First-principles data

[G0W0@ωB97X-D3(BJ)//ωB97X-D3(BJ)] gaseous Y(OH)(OiPr)2, name: hydroxodiisopropoxoyttrium (remark: not checked against measurements): binding energy of occupied level 13 counted down from the HOMO, degenerate levels counted once = 22.2 eV, binding energy of occupied level 14 counted down from the HOMO, degenerate levels counted once = 23.9 eV, binding energy of occupied level 15 counted down from the HOMO, degenerate levels counted once = 28.4 eV, binding energy of occupied level 16 counted down from the HOMO, degenerate levels counted once = 28.7 eV, binding energy of occupied level 17 counted down from the HOMO, degenerate levels counted once = 29.3 eV, binding energy of occupied level 18 counted down from the HOMO, degenerate levels counted once = 32.3 eV